First-principles data

Si–N bond-breaking reaction between H3PO4 and Si(NH2)2F-NHSiH3 (silicon nitride in the cluster approximation) under aqueous conditions, 1 further explicit water, etchant at 1 mol/L, associative path
functional: r²SCAN-D4/SMD//B3LYP-D4
remark: this method missed its lab check; probably overstates the barrier, as another protonated group would leave first; ωB97M-V's Si-N barriers are far below those from measured etch rates
maximum Gibbs energy rise from the reactants or any minimum to a later transition state at 25 °C: 31.0 kJ/mol
log₁₀(k_TST/s⁻¹) per bond (25 °C, [etchant] = 1 M): 7.4

the aqueous cleavage of the Ge-O bond of Ge(OH)2F-OGe(OH)3 (a cluster model of GeO2) by acid hydrolysis with H3O⁺, 3 further explicit waters, etchant at 1 mol/L, associative path
functional: LC-ωPBE-D3(BJ)/SMD//B3LYP-D4
remark: this method missed its lab check; probably too high, as the hydronium must stay beside the bond
maximum Gibbs energy rise from the reactants or any minimum to a later transition state at 25 °C: 53.7 kJ/mol
log₁₀(k_TST/s⁻¹) per bond (25 °C, [etchant] = 1 M): 3.4

the aqueous cleavage of the Zn-O bond of Zn(OH)(H2O)2-OGa(OH)2(H2O) (a cluster model of an oxide of In, Ga, Zn or Sn, such as IGZO or ITO) by acid hydrolysis with H3O⁺, 3 further explicit waters, etchant at 1 mol/L, hydrolysis
functional: ωB97M-V/SMD//B3LYP-D4
remark: this method missed its lab check; the metal has fewer neighbors than in many solids, so may react far more easily than its film; the metal may hold too few waters; ωB97M-V's barriers on metals are below measured ones; forms with a further bridge, which can be much lower, were left out
maximum Gibbs energy rise from the reactants or any minimum to a later transition state at 25 °C: 21.1 kJ/mol
log₁₀(k_TST/s⁻¹) per bond (25 °C, [etchant] = 1 M): 9.1

aqueous Si-O bond rupture in the Si(OSiH3)2(NH2)-OSiH3 cluster model of Si oxynitride with HF2⁻ as the etching species, explicit solvation by 3 further H2O, 1 mol dm⁻³ etchant, associative mechanism as an alternative to the lowest route found
functional: r²SCAN-D4/SMD//B3LYP-D4
remark: this method missed its lab check
maximum Gibbs energy rise from the reactants or any minimum to a later transition state at 25 °C: 76.0 kJ/mol

the aqueous cleavage of the Si-N bond of Si(NH2)3-NH2 (a cluster model of silicon nitride) by two HF, 3 further explicit waters, etchant at 1 mol/L, its parts already together, an alternative to the lowest path found, associative path
functional: DLPNO-CCSD(T)/CBS//B3LYP-D4 plus ωB97M-V/SMD solvation
remark: this method missed its lab check; ωB97M-V's Si-N barriers are far below those from measured etch rates
maximum Gibbs energy rise from the reactants or any minimum to a later transition state at 25 °C: 44.1 kJ/mol

aqueous cleavage of the Si-B bond of Si(OH)3-BH3⁻ (a cluster model of boron-doped silicon) by HF, direct mechanism with no adduct intermediate, 3 additional explicit waters, etchant concentration 1 mol/L
functional: DLPNO-CCSD(T)/CBS//B3LYP-D4 plus ωB97M-V/SMD solvation
remark: this method missed its lab check
maximum Gibbs energy rise from the reactants or any minimum to a later transition state at 25 °C: 79.6 kJ/mol
log₁₀(k_TST/s⁻¹) per bond (25 °C, [etchant] = 1 M): -1.2

hydrolytic cleavage in water of the germanium–hydrogen bond of germanium modeled as a Ge(GeH3)(OH)2–H cluster, associative pathway in pure water, 3 extra explicit H2O
functional: PBE0-D3(BJ)/SMD//B3LYP-D4
remark: this method missed its lab check; ωB97M-V's barriers for Ge and SiGe are far above those from measured etch rates
maximum Gibbs energy rise from the reactants or any minimum to a later transition state at 25 °C: 134.3 kJ/mol
log10 k (Eyring, per bond, k in s⁻¹, 25 °C, pure water): -10.7

HF2⁻-mediated Si–N bond breaking in the Si(NH2)2F-NHSiH3 cluster model of silicon nitride in water, 1 M etchant plus 4 more explicit water molecules, associative channel, second alternative to the lowest channel identified
functional: r²SCAN-D4/SMD//B3LYP-D4
remark: this method missed its lab check; ωB97M-V's Si-N barriers are far below those from measured etch rates
maximum Gibbs energy rise from the reactants or any minimum to a later transition state at 25 °C: 47.3 kJ/mol

Al–N bond rupture by aqueous HF2⁻ attack on the [Al(OH)3–NH2]⁻ cluster used to model AlN in alkali, plus 3 explicit H2O, etchant conc. 1 M, route beginning with attachment of the incoming group to the metal
functional: r²SCAN-D4/SMD//B3LYP-D4
remark: this method missed its lab check; continuum solvation is poor at so high a charge; the metal has fewer neighbors than in many solids, so may react far more easily than its film; the metal may hold too few waters; ωB97M-V's barriers on metals are below measured ones
maximum Gibbs energy rise from the reactants or any minimum to a later transition state at 25 °C: 13.5 kJ/mol
log₁₀(k_TST/s⁻¹) per bond (25 °C, [etchant] = 1 M): 10.4

Ge-Ge bond oxidation by aqueous H2O2 in wet etching of germanium (modeled as a GeH2(OH)-GeH3 cluster), reactants plus 3 explicit H2O, etchant conc. 1 M, multistep oxidative route
functional: ωB97M-V/C-PCM//B3LYP-D4
remark: this method missed its lab check; ωB97M-V's barriers for Ge and SiGe are far above those from measured etch rates
maximum Gibbs energy rise from the reactants or any minimum to a later transition state at 25 °C: 151.5 kJ/mol
log₁₀(k_TST/s⁻¹) per bond (25 °C, [etchant] = 1 M): -13.7

aqueous cleavage of the Sn-O bond of Sn(OH)3-OIn(OH)2(H2O) (a cluster model of an oxide of In, Ga, Zn or Sn, such as IGZO or ITO) by F⁻, plus 3 explicit H2O, etchant conc. 1 M, route beginning with attachment of the incoming group to the metal
functional: LC-ωPBE-D3(BJ)/SMD//B3LYP-D4
remark: this method missed its lab check; the metal has fewer neighbors than in many solids, so may react far more easily than its film; the metal may hold too few waters; ωB97M-V's barriers on metals are below measured ones; forms with a further bridge, which can be much lower, were left out
maximum Gibbs energy rise from the reactants or any minimum to a later transition state at 25 °C: 39.2 kJ/mol
log₁₀(k_TST/s⁻¹) per bond (25 °C, [etchant] = 1 M): 5.9

the aqueous oxidation of the Ge-Ge bond of GeH(GeH3)(OH)-GeH3 (a cluster model of germanium) by H2O2, 3 further explicit waters, etchant at 1 mol/L, multistep oxidation
functional: PBE0-D3(BJ)/SMD//B3LYP-D4
remark: this method missed its lab check; ωB97M-V's barriers for Ge and SiGe are far above those from measured etch rates
maximum Gibbs energy rise from the reactants or any minimum to a later transition state at 25 °C: 140.6 kJ/mol
log₁₀(k_TST/s⁻¹) per bond (25 °C, [etchant] = 1 M): -11.8

Zr–N bond cleavage in ZrF3-NHZr(OH)3 (a cluster model of an oxidized zirconium nitride surface) by HF2⁻ in aqueous solution, 1 M etchant, 3 extra explicit solvent waters, competing path to the lowest found, bond from metal to incoming group forms first
functional: ωB97M-V/C-PCM//B3LYP-D4
remark: this method missed its lab check; the metal has fewer neighbors than in many solids, so may react far more easily than its film; the metal may hold too few waters; ωB97M-V's barriers on metals are below measured ones; forms with a further bridge, which can be much lower, were left out
maximum Gibbs energy rise from the reactants or any minimum to a later transition state at 25 °C: 103.5 kJ/mol

In-N bond breaking by OH⁻(aq) in InN modeled as an In(OH)2(H2O)-NH2 cluster, with 3 extra water molecules treated explicitly, 1 mol L⁻¹ etchant, via hydrolysis
functional: LC-ωPBE-D3(BJ)/SMD//B3LYP-D4
remark: this method missed its lab check; the metal has fewer neighbors than in many solids, so may react far more easily than its film; the metal may hold too few waters; ωB97M-V's barriers on metals are below measured ones
maximum Gibbs energy rise from the reactants or any minimum to a later transition state at 25 °C: 27.7 kJ/mol
log₁₀(k_TST/s⁻¹) per bond (25 °C, [etchant] = 1 M): 7.9

the aqueous cleavage of the Si-O bond of Si(OSiH3)2(OH)-OSiH3 (a cluster model of SiO2) by water (helped by NH4⁺), 3 further explicit waters, etchant at 1 mol/L, an alternative to the lowest path found, associative path
functional: LC-ωPBE-D3(BJ)/SMD//B3LYP-D4
remark: this method missed its lab check
maximum Gibbs energy rise from the reactants or any minimum to a later transition state at 25 °C: 93.9 kJ/mol

aqueous cleavage of the Hf-O bond of HfF3-OSi(OH)3 (a cluster model of a silicate of Hf) by water, 3 extra explicit H2O, pure water, hydrolysis reaction
functional: r²SCAN-D4/SMD//B3LYP-D4
remark: this method missed its lab check; rough, as its top isn't a saddle; the metal has fewer neighbors than in many solids, so may react far more easily than its film; the metal may hold too few waters; ωB97M-V's barriers on metals are below measured ones; forms with a further bridge, which can be much lower, were left out
maximum Gibbs energy rise from the reactants or any minimum to a later transition state at 25 °C: 63.3 kJ/mol
log10 k (Eyring, per bond, k in s⁻¹, 25 °C, pure water): 1.7

aqueous-phase H3PO4 attack cleaving the Zr–N linkage of the Zr(OH)3-NH2 cluster representing an oxidized zirconium nitride surface, 1 M etchant, 3 extra explicit solvent waters, competing path to the lowest found, bond from metal to incoming group forms first
functional: LC-ωPBE-D3(BJ)/SMD//B3LYP-D4
remark: this method missed its lab check; rough, as a constrained structure stands in for a saddle; the metal has fewer neighbors than in many solids, so may react far more easily than its film; the metal may hold too few waters; ωB97M-V's barriers on metals are below measured ones
maximum Gibbs energy rise from the reactants or any minimum to a later transition state at 25 °C: 47.9 kJ/mol

the aqueous cleavage of the Si-O bond of Si(CH3)(OH)2-OH (a cluster model of a low-k organosilicate) by HF with H3O⁺, 3 further explicit waters, etchant at 1 mol/L, its parts already together, an alternative to the lowest path found, associative path
functional: PBE0-D3(BJ)/SMD//B3LYP-D4
remark: this method missed its lab check
maximum Gibbs energy rise from the reactants or any minimum to a later transition state at 25 °C: 69.2 kJ/mol

the aqueous cleavage of the Mo-O bond of MoO2(OH)-OMoO2OH (a cluster model of MoO3) by HF, 3 further explicit waters, etchant at 1 mol/L, a path on which the metal first binds the new group
functional: DLPNO-CCSD(T)/CBS//B3LYP-D4 plus ωB97M-V/SMD solvation
remark: this method missed its lab check; the metal has fewer neighbors than in many solids, so may react far more easily than its film; the metal may hold too few waters; ωB97M-V's barriers on metals are below measured ones; forms with a further bridge, which can be much lower, were left out
maximum Gibbs energy rise from the reactants or any minimum to a later transition state at 25 °C: 87.6 kJ/mol
log₁₀(k_TST/s⁻¹) per bond (25 °C, [etchant] = 1 M): -2.6

hydrolytic Si–O cleavage facilitated by aqueous F⁻ in a Si(OH)2F-OSiH3 cluster representing SiO2, 3 added explicit waters, c(etchant) = 1 mol/L, along the associative path
functional: ωB97M-V/SMD//B3LYP-D4
remark: this method missed its lab check
maximum Gibbs energy rise from the reactants or any minimum to a later transition state at 25 °C: 39.2 kJ/mol
log₁₀(k_TST/s⁻¹) per bond (25 °C, [etchant] = 1 M): 5.9
per-bond log_10(k_TST/L mol⁻¹ s⁻¹) at 25 °C in the dilute limit: 5.9

Y–O bond cleavage in YF2(H2O)-OY(OH)2(H2O) (a cluster model of Y2O3) by F⁻ in aqueous solution, 1 M etchant, 3 extra explicit solvent waters, competing path to the lowest found, bond from metal to incoming group forms first
functional: PBE0-D3(BJ)/SMD//B3LYP-D4
remark: this method missed its lab check; the metal has fewer neighbors than in many solids, so may react far more easily than its film; the metal may hold too few waters; ωB97M-V's barriers on metals are below measured ones; forms with a further bridge, which can be much lower, were left out
maximum Gibbs energy rise from the reactants or any minimum to a later transition state at 25 °C: 39.0 kJ/mol

NH3-mediated Si–O bond scission in the SiO2 model cluster Si(OH)2F-OSiH3 in water, 3 added explicit waters, c(etchant) = 1 mol/L, along the associative path
functional: PBE0-D3(BJ)/SMD//B3LYP-D4
remark: this method missed its lab check
maximum Gibbs energy rise from the reactants or any minimum to a later transition state at 25 °C: 91.9 kJ/mol
log₁₀(k_TST/s⁻¹) per bond (25 °C, [etchant] = 1 M): -3.3

aqueous cleavage of the Si-C bond of Si(OH)3-CH2OH (a cluster model of a low-k film, as made or after a plasma) by acid hydrolysis with H3O⁺, explicit solvation by 3 further H2O, 1 mol dm⁻³ etchant, associative mechanism as an alternative to the lowest route found
functional: ωB97M-V/C-PCM//B3LYP-D4
remark: this method missed its lab check; probably too high, as the hydronium must stay beside the bond
maximum Gibbs energy rise from the reactants or any minimum to a later transition state at 25 °C: 194.0 kJ/mol

reaction of water with Si(OH)3–CH2SiH3 (model compound for SiC or SiCO) that cleaves the Si–C linkage in aqueous solution, 2 additional explicit water molecules, pure water, direct pathway without an adduct
functional: ωB97M-V/SMD//B3LYP-D4
remark: this method missed its lab check
maximum Gibbs energy rise from the reactants or any minimum to a later transition state at 25 °C: 191.4 kJ/mol
log10 k (Eyring, per bond, k in s⁻¹, 25 °C, pure water): -20.7

the aqueous cleavage of the In-O bond of In(OH)2(H2O)-OSn(OH)3 (a cluster model of an oxide of In, Ga, Zn or Sn, such as IGZO or ITO) by HCl, 3 further explicit waters, etchant at 1 mol/L, its parts already together, a path on which the metal first binds the new group
functional: PBE0-D3(BJ)/SMD//B3LYP-D4
remark: this method missed its lab check; the metal has fewer neighbors than in many solids, so may react far more easily than its film; the metal may hold too few waters; ωB97M-V's barriers on metals are below measured ones; forms with a further bridge, which can be much lower, were left out
maximum Gibbs energy rise from the reactants or any minimum to a later transition state at 25 °C: 39.3 kJ/mol
log10 of the Eyring rate constant per bond (s⁻¹) at 25 °C and 1 M preassociated etchant: 5.9

HF2⁻-mediated Si–N bond breaking in the Si(NH2)F2-NHSiH3 cluster model of silicon nitride in water, 3 added explicit waters, c(etchant) = 1 mol/L, along the associative path
functional: DLPNO-CCSD(T)/CBS//B3LYP-D4 plus ωB97M-V/SMD solvation
remark: this method missed its lab check; ωB97M-V's Si-N barriers are far below those from measured etch rates
maximum Gibbs energy rise from the reactants or any minimum to a later transition state at 25 °C: 37.3 kJ/mol
log₁₀(k_TST/s⁻¹) per bond (25 °C, [etchant] = 1 M): 6.3

HF-mediated Y–O bond scission in the Y2O3 model cluster Y(OH)F(H2O)-OY(OH)2(H2O) in water, plus 3 explicit H2O, etchant conc. 1 M, route beginning with attachment of the incoming group to the metal
functional: PBE0-D3(BJ)/SMD//B3LYP-D4
remark: this method missed its lab check; another path, with a much lower barrier, may be taken instead; the metal has fewer neighbors than in many solids, so may react far more easily than its film; the metal may hold too few waters; ωB97M-V's barriers on metals are below measured ones; forms with a further bridge, which can be much lower, were left out
maximum Gibbs energy rise from the reactants or any minimum to a later transition state at 25 °C: 37.0 kJ/mol
log₁₀(k_TST/s⁻¹) per bond (25 °C, [etchant] = 1 M): 6.3

Si-O bond cleavage in Si(OH)3-OH by H3PO4 in aqueous solution, 3 added explicit waters, c(etchant) = 1 mol/L, along the associative path
functional: ωB97M-V/SMD//B3LYP-D4
remark: this method missed its lab check
maximum Gibbs energy rise from the reactants or any minimum to a later transition state at 25 °C: 62.3 kJ/mol
log₁₀(k_TST/s⁻¹) per bond (25 °C, [etchant] = 1 M): 1.9
per-bond log_10(k_TST/L mol⁻¹ s⁻¹) at 25 °C in the dilute limit: 1.9

the aqueous cleavage of the Ge-H bond of Ge(GeH3)2(SiH3)-H (a cluster model of SiGe) by OH⁻, 3 further explicit waters, etchant at 1 mol/L, an alternative to the lowest path found, direct path with no adduct
functional: ωB97M-V/C-PCM//B3LYP-D4
remark: this method missed its lab check; ωB97M-V's barriers for Ge and SiGe are far above those from measured etch rates
maximum Gibbs energy rise from the reactants or any minimum to a later transition state at 25 °C: 141.0 kJ/mol

HF-assisted Si-O hydrolysis step in aqueous etching of SiO2 (modeled by the Si(OSiH3)F2-OSiH3 cluster), 1 M etchant plus 3 more explicit water molecules, associative channel, second alternative to the lowest channel identified
functional: LC-ωPBE-D3(BJ)/SMD//B3LYP-D4
remark: this method missed its lab check
maximum Gibbs energy rise from the reactants or any minimum to a later transition state at 25 °C: 64.0 kJ/mol

Ge-O bond breaking by OH⁻(aq) in GeO2 modeled as a Ge(OH)3-OGe(OH)3 cluster, 3 added explicit waters, c(etchant) = 1 mol/L, along the associative path
functional: PBE0-D3(BJ)/SMD//B3LYP-D4
remark: this method missed its lab check
maximum Gibbs energy rise from the reactants or any minimum to a later transition state at 25 °C: 36.3 kJ/mol
log₁₀(k_TST/s⁻¹) per bond (25 °C, [etchant] = 1 M): 6.4

the aqueous cleavage of the Sc-O bond of Sc(OH)2(H2O)-OSc(OH)2(H2O) (a cluster model of Sc2O3) by H3PO4, 3 further explicit waters, etchant at 1 mol/L, a path on which the metal first binds the new group
functional: r²SCAN-D4/SMD//B3LYP-D4
remark: this method missed its lab check; the metal has fewer neighbors than in many solids, so may react far more easily than its film; the metal may hold too few waters; ωB97M-V's barriers on metals are below measured ones; forms with a further bridge, which can be much lower, were left out
maximum Gibbs energy rise from the reactants or any minimum to a later transition state at 25 °C: 49.2 kJ/mol
log₁₀(k_TST/s⁻¹) per bond (25 °C, [etchant] = 1 M): 4.2